amorphous In-Ga-Zn-O (In:Ga:Zn = 2:3:1), O atom (bonded to 1 In, 2 Ga and 1 Zn; 2.55 Å from the defect) at an O vacancy (charge 0; the missing O was bonded to 1 In and 2 Ga; nearest metals Ga at 1.5 Å, In at 1.9 Å, Ga at 2.4 Å, Ga at 3.3 Å and Ga at 3.7 Å)
functional: r²SCAN
remark: such values missed their lab check; a learned potential made the glass
quadrupole coupling C_Q of ¹⁷O: -2.04 MHz
field-gradient asymmetry η: 0.51

Ru(chd)(CO)3 adsorbed on Al-terminated RuAl(100) precovered with 1.9 CH3CH(CH2)CH3 per nm², 1.61 nm² cell, chd: 1,3-cyclohexadiene
functional: optB88-vdW//rev-vdW-DF2
remark: the same calculation in rev-vdW-DF2 missed its lab check on clean surfaces
adsorption energy (negative if bound): -1.75 eV
change in adsorption energy from the clean surface (positive if weaker): -0.34 eV

BF3 on the fluorinated (111) surface of bixbyite In2O3 carrying 3.4 bridging F atoms per nm², intact molecule, surface coverage 0.56 nm^-2
functional: HSE06-D3//r2SCAN+rVV10
remark: not checked against measurements
adsorption energy (negative if bound): -1.69 eV

hydroxylated wurtzite ZnO(0001), with 5.6 bridging OH per nm², surface O atom (bonded to H and 2 Zn; accepting an H bond from O; 0.3 Å above the adsorbate-free surface's top heavy atom) beside reacted HCl (split into Cl (on Zn) and H (on O)), coverage 0.92 per nm²
functional: r2SCAN+rVV10
remark: the slab has an unscreened polarization field; other products may be lower
bond length O-H: 0.96 Å
shortest bond length O-Zn: 2.03 Å
longest bond length O-Zn: 2.24 Å
hydrogen-bond length from H to its acceptor (accepted from O): 1.62 Å

glassy Na2Si2O5, one H2 molecule, at rest in the lowest-energy site of one cell, centered 2.38 Å from the nearest atom of the pristine glass, shortest contact H–O 2.15 Å
functional: r2SCAN+rVV10
remark: a learned potential made the glass
Bader charge of the molecule: -0.02 e
bond length in the molecule: 0.759 Å
largest displacement of an atom of the glass: 0.18 Å
strain energy of the glass: 0.02 eV

splitting of the silicon–nitrogen bond of SiF2-NH in the SiF2NH(SiH2NH)3 ring, a molecular model of silicon nitride, on reaction with H3PO4 in water, extra explicit waters: 3, etchant: 1 M, mechanism: associative, path: alternative to the lowest found
functional: ωB97M-V/SMD//B3LYP-D4
remark: this method missed its lab check; ωB97M-V's Si-N barriers are far below those from measured etch rates
Gibbs energy barrier at 25 °C (largest rise from the reactants or any minimum reached first): 51.1 kJ/mol

HBr adsorbed on the clean adatom–rest-atom reconstructed Ge(111)-(2×2) surface, coverage 0.60 per nm², reacted: split into Br (on Ge) and H (on Ge), 1 Br-H bond opened
functional: RPBE-D3//r2SCAN+rVV10
remark: the same calculation in r2SCAN+rVV10 missed its lab check; other products may be lower
reactive adsorption energy from the gas (negative if exothermic): -1.58 eV

α-cristobalite SiO2(101) with 4.9 single silanols per nm², reaction O-Zr(MeCp)2(OMe)* + H2O → O-Zr(MeCp)2(OH)* + MeOH (co-reactant's ligand exchange; following O-H* + Zr(MeCp)2Me(OMe) → O-Zr(MeCp)2(OMe)* + CH4; the grafted Zr is bonded to one O of the surface), 1.63 nm² cell
functional: HSE06-D3(BJ)//r2SCAN+rVV10
remark: not checked against measurements
adsorption energy before reaction (negative if bound): -0.49 eV
reaction energy (from the separated reactants to the separated products): -0.04 eV
reaction energy (from the separated reactants to the separated products, at the best site found): -0.08 eV
reaction energy (from the separated reactants to the adsorbed products, before desorption): -0.47 eV
desorption energy of the gaseous product: 0.43 eV

Zn2SnO4 in P4122, B on Sn's site
functional: HSE
remark: not converged with the cell's size; the carriers may be the host's own; a charge may not be stable; the host's gap may be too narrow; not checked against measurements
transition level above valence band (+3/+2): 0.55 eV
transition level below conduction band (+3/+2): 2.76 eV

NH2/H-terminated Si(100)-(2×1) (one of each per dimer, all NH2 on the same side of the dimer row), band of the N-C stretch of CH2 bonded to C and N (mixed with the C-C stretch of CH3 bonded to C; wag of NH2 bonded to Hf and Si; the lower in wavenumber of 2 such; one mode per cell) at the reacting site after the step N-H* + Hf(NEtMe)4 → N-Hf(NEtMe)3* + HNEtMe, 1.2 nm² surface cell
functional: GGA-PBEsol
remark: the product may have lower forms
mean length of the stretching bonds: 1.452 Å

beta-Ga2O3 in C2/m, N on O's site next to interstitial H, on the O site with 3 Ga neighbours at a mean 1.87 Å, net spin 0 μB at charge +2 and 1 μB at charge +1, in a metastable form at charge +1
functional: DD-r2SCAN
remark: one charge is never the lowest (negative U); the pair isn't bound at some charges
transition level above valence band (+2/+1): 1.78 eV
transition level below conduction band (+2/+1): 3.76 eV

rutile GeO2, Si-Ga pair (SiGe–GaGe), charge 0, spin 1/2, about Cs symmetry, nucleus: Si with 6 O at 1.74 to 1.84 Å, part of the defect, 1.84 Å from the atom with the most spin
functional: r2SCAN on HSE06 geometries
remark: the isotropic part lacks core polarization
isotropic ²⁹Si hyperfine coupling a: 17.3 MHz
axial ²⁹Si hyperfine coupling b (A∥ = a + 2b): -0.20 MHz

F/O/W(110) (21.2 F nm⁻² adsorbed after ½ ML O in threefold hollows with 2×1 order), reaction 1/2 F2(g) → F(surface), 1.13 nm² supercell
functional: RPBE//r2SCAN+rVV10
remark: r2SCAN+rVV10 missed its lab check; a rebuilt layer, which a real surface needn't reach
mean reaction energy (from zero up to this coverage): -3.00 eV
mean reaction energy (from 14.1 per nm² up to this coverage): -2.68 eV

Ru-decorated Σ13 [001](320) symmetrical tilt boundary in fcc copper, Cu-site substitution, solute areal density 1.45 nm⁻²
functional: r²SCAN
remark: the functionals differ on the solute's moment
magnetic moment of the Ru solute: 0.82 μB

near-interfacial oxygen vacancy in the Al2SiO5/GaN(0001) system, 2.4 Å into the amorphous Al2SiO5 from interface 1, the Ga face, (0001), of GaN against Al2SiO5, total charge 0, reaction: Si-Si + H2 → Si-H + H-Si
functional: r²SCAN
remark: one path at one site in one model; the reactants have a lower arrangement; only H's modes are counted; not checked against measurements
zero-point correction to the forward barrier (with hydrogen): -0.117 eV
zero-point correction to the forward barrier (with deuterium): -0.083 eV
zero-point correction to the reverse barrier (with hydrogen): -0.167 eV
zero-point correction to the reverse barrier (with deuterium): -0.118 eV
zero-point correction to the reaction energy (with hydrogen): 0.050 eV
zero-point correction to the reaction energy (with deuterium): 0.036 eV

SiH2Cl2 on the Si-terminated (10-12) surface of TaSi2 precovered with 6.5 I/nm², supercell area of 1.53 nm²
functional: optB88-vdW//rev-vdW-DF2
remark: the same calculation in rev-vdW-DF2 missed its lab check on clean surfaces; the surface itself rearranges; an adsorbed state may be short-lived; it may split as it lands; the search may have missed a lower arrangement of the layer
adsorption energy (negative if bound): -0.42 eV

bare InP(110) surface, band of the Hf-Cl stretch of Cl bonded to Hf (one mode per cell) at the reacting site after the step HfCl4 → HfCl3* + Cl*, 1.5 nm² surface cell
functional: GGA-PBEsol
remark: not checked against measurements; the product may have lower forms
infrared intensity (per cell, field normal to the surface): 25 km/mol

H loss from SiH3Cl* to give SiH2Cl* and H* on the Si-terminated (112) facet of tetragonal-phase MoSi2 already carrying 6.5 Br adatoms per nm², supercell area of 1.24 nm²
functional: harmonic transition-state theory on optB88-vdW//rev-vdW-DF2
remark: the same calculation in rev-vdW-DF2 missed its lab check on clean surfaces' barriers; the surface itself rearranges; the layer rearranges into a higher form than its reference, and a lower one may exist; the layer has a lower arrangement that the search missed; the barrier may be too high, as the path starts above the reactants' lowest state
log10 of the backward rate constant in s⁻¹ (300 °C, per site at unit coverages): 4.2

As replacing Si at the coincidence interface between tetragonal MoSi2 (110) and body-centred cubic Ta (110), interfacial solute density of one atom per 1.06 nm², 3:7 surface cells in coincidence at 24.7°, tantalum layer strained by 1.4% and -3.1%
functional: r²SCAN
remark: not checked against measurements; an idealized interface, with no sites tried inside the Ta; the conductor would break within itself first
free-surface segregation energy from a substitutional site in bulk MoSi2 (negative if bound) (solute on the Ta fracture surface): -2.17 eV

amorphous In-Ga-Zn-O (In:Ga:Zn = 3:2:1), O atom (neighbours Ga at 1.83 Å (which has 4 O), In at 2.07 Å (5 O), In at 2.17 Å (6 O)), quenched, defect-free, sample ID 1, 1 eV broadening applied, energy calibrant: measured ZnO peak
functional: r2SCAN with half a core hole
remark: such values missed their lab check; a learned potential made the glass
onset of the O K-edge absorption (where the cross-section reaches 0.25 Mb): 531.78 eV
centroid of the O K-edge absorption (over 528 to 548 eV): 538.71 eV
peak energy of the O K-edge absorption (1st of 3 peaks): 534.8 eV
peak energy of the O K-edge absorption (2nd of 3 peaks): 537.6 eV
peak energy of the O K-edge absorption (3rd of 3 peaks): 541.9 eV

amorphous In-Ga-Zn-O (In:Ga:Zn = 1:2:1), O atom (bonded to 1 In, 1 Ga and 1 Zn; 2.44 Å from the defect) at interstitial H (charge -1; as H on metal; nearest metals Ga at 1.6 Å, Ga at 1.8 Å, Ga at 2.8 Å, In at 3.0 Å and Ga at 3.2 Å)
functional: HSE06 on r2SCAN geometries
remark: such values missed their lab check; a learned potential made the glass; usually not the lowest form at this charge
quadrupole coupling C_Q of ¹⁷O: 5.89 MHz

CoSi2 in Fm-3m, No. 225, random distribution of Sn on the Si sublattice, concentration 9% on the silicon sublattice, 5.8 per 100 sites overall
functional: r2SCAN on PBEsol geometries
rough share of the projected density of states at the Fermi level (on Co): 76 %
rough share of the projected density of states at the Fermi level (on Si): 19 %
rough share of the projected density of states at the Fermi level (on Sn): 5 %

fragmentation of adsorbed SiH3SiH2 into SiH3 and SiH2 adspecies on Si-terminated Mo5Si3(110)
functional: RPBE//rev-vdW-DF2
activation barrier from the adsorbed reactant: 0.49 eV

bare C54-TiSi2(001), surface Ti atom (bonded to H and 7 Si, and to B of the adsorbate; level with the adsorbate-free surface's top heavy atom) beside intact adsorbed BH3, coverage 0.64 per nm²
functional: RPBE ΔSCF on r2SCAN+rVV10 geometries
remark: its lab check passed, but had no case like this; the thin slab distorts; the surface is metastable, as it has a lower form; its calibration, in a metal, may not carry over; a bond of the surface opens
core-level Ti 2p3/2 binding energy (from the Fermi level, calibrated to one measured line): 453.89 eV

amorphous In-Ga-Zn-O (In:Ga:Zn = 1:4:1), Zn atom (bonded to 4 O; 3.64 Å from the defect) at an O vacancy (charge 0; the missing O was bonded to 2 Ga and 1 Zn; nearest metals Ga at 1.5 Å, Ga at 1.6 Å, Zn at 2.2 Å, Zn at 3.6 Å and Zn at 3.6 Å)
functional: r²SCAN
remark: not checked against measurements; a learned potential made the glass; with the core hole its sign may differ
initial-state Zn 1s binding-energy shift (relative to its element's mean in the defect-free film): 0.23 eV
initial-state Zn 1s binding-energy shift (relative to the same atom without the defect): 0.01 eV

BiSbTe3 in P2/m, No. 10, Ar in an interstitial position (Ar_i), chemically ordered alloy
functional: r2SCAN+rVV10 with HSE06 band edges
remark: a lower state may be missing; this method missed its lab check
only stable charge: 0.00 e

Ru(0001)-(2×2)-O (hcp hollow, 1/4 ML), gain peak (mostly the antisymmetric C-H stretch of CH3 bonded to Al) in the infrared difference spectrum (after less before, reacting groups only, field normal to the surface, 20 cm-1 line width) of the step AlMe3 → AlMe2* + Me*, 1.0 nm² surface cell
functional: r2SCAN+rVV10
remark: not checked against measurements; the product may have lower forms
infrared intensity gained (per cell, as that of one line of the same height): 2.3 km/mol

CoAl in Pm-3m, No. 221, fully relaxed (001)[100] shear deformation
functional: r²SCAN
remark: not checked against measurements; run without spin, though a magnetic state lies lower at the highest stress
engineering shear strain at the peak stress: 28 %

a single Pd adatom on bare ZrN(100)
functional: transition-state theory on r2SCAN+rVV10
remark: this method missed its lab check on barriers; the program warned about an electronic state
rate per path of hopping in the easiest direction (25 °C): 7.7e+08 s⁻¹
rate per path of hopping in the easiest direction (100 °C): 3.3e+09 s⁻¹
rate per path of hopping in the easiest direction (250 °C): 1.7e+10 s⁻¹
rate per path of hopping in the easiest direction (400 °C): 4.2e+10 s⁻¹

one V atom on free-standing monolayer 1T-PtS2 with one S vacancy in the upper face
functional: r2SCAN+rVV10
remark: not checked against measurements; a trap on the path costs more to leave; from below, a trap on the path costs more to leave
barrier to pass through the sheet from where it lands (from above): 1.51 eV
barrier to pass through the sheet from where it lands (from below): 1.14 eV

B3-type AlN with cation-site occupancies of 12.5% Be and 12.5% Zr, stress-free, Al36Be6Zr6N48 SQS supercell, one configuration
functional: DFT-LDA
remark: not checked against measurements
energy relative to the wurtzite phase: 45.2 meV per formula unit

wurtzite AlN in P63mc, No. 186, Mg-Ga pair (MgAl–GaAl), charge 0, spin 1/2, about Cs symmetry, nucleus: N with 2 Al at 1.90 Å, 1 Ga at 1.96 Å and 1 Mg at 2.24 Å, with the most spin
functional: PBEsol on HSE06 geometries
isotropic ¹⁴N hyperfine coupling a: 9.33 MHz
axial ¹⁴N hyperfine coupling b (A∥ = a + 2b): 19.0 MHz
quadrupole coupling eQVzz/h of ¹⁴N: 2.61 MHz
net spin on the atom (in its Voronoi cell): 0.406 electrons